First-principles data

According to B3LYP-D4/C-PCM, the first transition state in the aqueous cleavage of the Sn-O bond of Sn(CH3)(OH)2-OSn(OH)2CH3 (a cluster model of a tin-oxo resist) by HBr (3 further explicit waters, etchant at 1 mol/L, its parts already together, a path on which the metal first binds the new group; at this point: Sn-Br forms) has an imaginary frequency magnitude of 32 cm-1.
At the ωB97X-D3(BJ) level, the transition state of the gas-phase ligand exchange RhCl(CO)2 + SiF4 → RhF(CO)2 + SiClF3 (singlet path, step 1 of 2) shows an imaginary frequency magnitude of 60 cm-1 and a total Hirshfeld charge of the reactant 1 fragment of 0.24 e.
According to ωB97X-D3(BJ), the transition state for the gas-phase ligand-exchange reaction Co(CH2CHCH2)(CO)3 + SiH2I2 → CoI(CO)3 + SiH2ICH2CHCH2 (along the triplet reaction coordinate) has an imaginary frequency magnitude of 208 cm-1, a total Hirshfeld charge of the reactant 1 fragment of 0.09 e and a total spin population on the atoms of the first reactant of 1.87.
According to ωB97X-D3(BJ), the transition state of the gas-phase protolysis MoO2(acac)2 + HCl → MoO2(acac)Cl + Hacac (singlet path; Hacac: acetylacetone (enol), acac: acetylacetonate) has an imaginary frequency magnitude of 42 cm-1 and a total Hirshfeld charge of the reactant 1 fragment of 0.06 e.
At the ωB97X-D3(BJ) level, the transition state for the oxidative addition reaction RhH(PF3)3 + SiH2Cl2 → RhH(SiH2Cl)Cl(PF3)3 in the gas phase (singlet reaction channel) shows an imaginary frequency magnitude of 150 cm-1 and a total Hirshfeld charge of the reactant 1 fragment of 0.10 e.
According to ωB97X-D3(BJ), the transition state of the gas-phase insertion MoH2(EtCp)2 + SiH2 → MoH(EtCp)2(SiH3) (singlet path, step 1 of 2) has an imaginary frequency magnitude of 165 cm-1 and a total Hirshfeld charge of the reactant 1 fragment of 0.31 e.
At the ωB97X-D3(BJ) level, the saddle point for the gas-phase W(OH)Cl4 + H2O → W(OH)2Cl3 + HCl protonolysis reaction (along the doublet reaction coordinate) shows an imaginary frequency magnitude of 577 cm-1, a total Hirshfeld charge of the reactant 1 fragment of -0.04 e and a total spin population on the atoms of the first reactant of 0.99.
At the ωB97X-D3(BJ) level, the transition state of the gas-phase protolysis Hf(N(CH3)2)3Cp + HI → Hf(N(CH3)2)3I + CpH (singlet path) shows an imaginary frequency magnitude of 44 cm-1 and a total Hirshfeld charge of the reactant 1 fragment of 0.62 e.
According to ωB97X-D3(BJ), the transition state of the gas-phase protolysis Rh(EtCp)(chd) + HI → Rh(chd)I + EtCpH (singlet path; EtCpH: 1-ethylcyclopentadiene, chd: 1,3-cyclohexadiene) has an imaginary frequency magnitude of 931 cm-1 and a total Hirshfeld charge of the reactant 1 fragment of 0.41 e.
According to ωB97X-D3(BJ), the transition state of the gas-phase abstraction SiH(N(CH3)2)3 + H → SiH(N(CH2)(CH3))(N(CH3)2)2 + H2 (along the doublet reaction coordinate) has an imaginary frequency magnitude of 1141 cm-1, a total Hirshfeld charge of the reactant 1 fragment of 0.07 e and a total spin population on the atoms of the first reactant of 0.50.
According to ωB97X-D3(BJ), the transition state of the gas-phase oxidative addition Ir(hfac)(CO) + N2H4 → Ir(hfac)(NH2)2(CO) (singlet path; hfac: hexafluoroacetylacetonate) (remark: spin-contaminated) has an imaginary frequency magnitude of 1250 cm-1, a total Hirshfeld charge of the reactant 1 fragment of -0.14 e and an absolute value of the total spin population summed over the first reactant's atoms of 0.41.
At the ωB97X-D3(BJ) level, the transition state of the gas-phase protolysis Ir(EtCp)(CO)2 + HCOOH → Ir(HCOO)(CO)2 + EtCpH (singlet path; EtCpH: 1-ethylcyclopentadiene) shows an imaginary frequency magnitude of 1474 cm-1 and a total Hirshfeld charge of the reactant 1 fragment of 0.01 e.
At the ωB97X-D3(BJ) level, the transition state of the gas-phase abstraction TiCpCl3 + GeH3 → TiCpCl2 + GeH3Cl (doublet path) shows an imaginary frequency magnitude of 331 cm-1, a bond length d_Ti–Ge of the additional bond between the two reacting species of 4.09 angstrom, a Ti-Ge MBO (additional reactant–reactant bond) of 0.14, a bond length d_Cl–Ge of the additional bond between the two reacting species of 3.08 angstrom, a Cl-Ge MBO (additional reactant–reactant bond) of 0.12 and a total Hirshfeld charge of the reactant 1 fragment of -0.01 e.
At the ωB97X-D3(BJ) level, the transition state for the oxidative addition reaction IrH(CO)3 + CH3CH2I → IrH(C2H5)I(CO)3 in the gas phase (singlet reaction channel) shows an imaginary frequency magnitude of 520 cm-1 and a total Hirshfeld charge of the reactant 1 fragment of -0.06 e.
At the B3LYP-D4/C-PCM level, TS1 for Sn–O bond cleavage in Sn(OH)3-OSn(OH)3 (SnO2 cluster model) by aqueous H2PO4⁻ (3 further explicit waters, etchant at 1 mol/L, a path on which the metal first binds the new group; at this point: Sn-O forms) shows an imaginary frequency magnitude of 45 cm-1.
According to ωB97X-D3(BJ), the transition state of the gas-phase protolysis VOCl3 + (CH3)3CNH2 → VO((CH3)3CNH)Cl2 + HCl (singlet path) has an imaginary frequency magnitude of 1014 cm-1 and a total Hirshfeld charge of the reactant 1 fragment of -0.23 e.
According to ωB97X-V, the saddle point for the gas-phase WHBr4 + H2 → WH2Br3 + HBr protonolysis reaction (along the doublet reaction coordinate) has an imaginary frequency magnitude of 600 cm-1, a bond length d_W–H of the additional bond between the two reacting species of 2.01 angstrom, a W-H MBO (additional reactant–reactant bond) of 0.21, a total Hirshfeld charge of the reactant 1 fragment of -0.06 e and a total spin population on the atoms of the first reactant of 0.99.
At the B3LYP-D4/C-PCM level, the second transition state in the aqueous cleavage of the Si-N bond of SiF-NH at a corner of the cage Si4(NH)6, whose other corners bear H (a cluster model of silicon nitride) by F⁻ (3 further explicit waters, etchant at 1 mol/L, associative path; at this point: H transfer) shows an imaginary frequency magnitude of 1048 cm-1.
According to B3LYP-D4/C-PCM, the first transition state in the aqueous cleavage of the Ga-N bond of GaCl2(H2O)-NH2 (a cluster model of GaN) by HBr (3 further explicit waters, etchant at 1 mol/L, its parts already together, a path on which the metal first binds the new group; at this point: Ga-Br forms) has an imaginary frequency magnitude of 60 cm-1.
According to ωB97X-D3(BJ), the saddle point for the gas-phase GeCl4 + CH3CH(CH3)OH → GeCl3OCH(CH3)2 + HCl protonolysis reaction (singlet reaction channel) has an imaginary frequency magnitude of 312 cm-1 and a total Hirshfeld charge of the reactant 1 fragment of -0.20 e.
At the ωB97X-D3(BJ) level, the transition state of the gas-phase ligand exchange Ir(hfac)(CO)2 + Al(CH3)3 → Ir(CH3)(CO)2 + Al(hfac)(CH3)2 (singlet path; hfac: hexafluoroacetylacetonate) shows an imaginary frequency magnitude of 116 cm-1 and a total Hirshfeld charge of the reactant 1 fragment of 0.20 e.
At the ωB97X-D3(BJ) level, the transition state of the gas-phase addition Mo((CH3)3CN)2Cl2 + SiH4 → MoH(SiH3NC(CH3)3)((CH3)3CN)Cl2 (singlet reaction channel) shows an imaginary frequency magnitude of 244 cm-1, a bond length d_Mo–Si of the additional bond between the two reacting species of 2.82 angstrom, a Mo-Si MBO (additional reactant–reactant bond) of 0.22 and a total Hirshfeld charge of the reactant 1 fragment of 0.12 e.
At the B3LYP-D4/C-PCM level, the TS for cleavage of the Y-O bond of the Y2O3 cluster model Y(OH)2(H2O)-OY(OH)2(H2O) by acid hydrolysis with aqueous H3O⁺ (3 further explicit waters, etchant at 1 mol/L, hydrolysis; at this point: Y-O breaks) shows an imaginary frequency magnitude of 71 cm-1.
At the ωB97X-D3(BJ) level, the transition state of the gas-phase reaction Ru(C2H5)Cp(CO)2 + Si(OH)3(Si(OH)3) → Ru(Si(OH)3)Cp(CO)2 + Si(OH)3(CH2CH3) (singlet path; second reactant: a molecular model of an oxygen vacancy, which is an Si-Si bond; surface modeled: silica) shows an imaginary frequency magnitude of 144 cm-1 and a total Hirshfeld charge of the reactant 1 fragment of 0.54 e.
According to ωB97X-D3(BJ), the transition state of the gas-phase oxidative addition Pt(CH3)2(CO)2 + CH3CH2I → Pt(C2H5)(CH3)2I(CO)2 (singlet path) has an imaginary frequency magnitude of 449 cm-1 and a total Hirshfeld charge of the reactant 1 fragment of 0.05 e.
At the ωB97X-D3(BJ) level, the saddle point for the gas-phase TiFI3 + HF → TiF2I2 + HI protonolysis reaction (singlet reaction channel) shows an imaginary frequency magnitude of 797 cm-1 and a total Hirshfeld charge of the reactant 1 fragment of 0.05 e.
At the ωB97X-V level, the transition state of the gas-phase ligand exchange Mo((CH3)3CN)2(N(CH3)2)2 + AlH3 → MoH((CH3)3CN)2(N(CH3)2) + AlH2(N(CH3)2) (singlet PES, step 2/2) shows an imaginary frequency magnitude of 228 cm-1, a bond length d_Mo–Al of the additional bond between the two reacting species of 2.81 angstrom, a Mo-Al MBO (additional reactant–reactant bond) of 0.26, a bond length d_N–Al of the additional bond between the two reacting species of 2.56 angstrom, a N-Al MBO (additional reactant–reactant bond) of 0.20 and a total Hirshfeld charge of the reactant 1 fragment of 0.10 e.
According to ωB97X-D3(BJ), the transition state of the gas-phase protolysis TaCl2F3 + HCl → TaCl3F2 + HF (singlet path) has an imaginary frequency magnitude of 611 cm-1 and a total Hirshfeld charge of the reactant 1 fragment of -0.05 e.
At the ωB97X-D3(BJ) level, the transition state for the gas-phase ligand-exchange reaction Al(C2H5)(CH3)Cl + Zn(C2H5)2 → Al(C2H5)2Cl + Zn(C2H5)(CH3) (singlet reaction channel) shows an imaginary frequency magnitude of 50 cm-1, a bond length d_Cl–Zn of the additional bond between the two reacting species of 2.40 angstrom, a Cl-Zn MBO (additional reactant–reactant bond) of 0.55 and a total Hirshfeld charge of the reactant 1 fragment of -0.11 e.
According to ωB97X-D3(BJ), the transition state of the gas-phase ligand exchange SiH2Br2 + AlH3 → SiH3Br + AlH2Br (singlet path) has an imaginary frequency magnitude of 247 cm-1, a bond length d_Si–Al of the additional bond between the two reacting species of 2.92 angstrom, a Si-Al MBO (additional reactant–reactant bond) of 0.20 and a total Hirshfeld charge of the reactant 1 fragment of 0.02 e.
At the B3LYP-D4/C-PCM level, the third transition state in the aqueous cleavage of the Ti-N bond of Ti(OH)3-NHTi(OH)3 (a cluster model of the oxidised surface of a nitride of Ti) by HF2⁻ (3 further explicit waters, etchant at 1 mol/L, a path on which the metal first binds the new group; at this point: Ti-N breaks) shows an imaginary frequency magnitude of 38 cm-1.
According to ωB97X-D3(BJ), the transition state of the gas-phase oxygen transfer Ir(acac)(cod) + N2O → IrO(acac)(cod) + N2 (triplet path; acac: acetylacetonate, cod: 1,5-cyclooctadiene) has an imaginary frequency magnitude of 494 cm-1, a total Hirshfeld charge of the reactant 1 fragment of 0.37 e and a total spin population on the atoms of the first reactant of 0.83.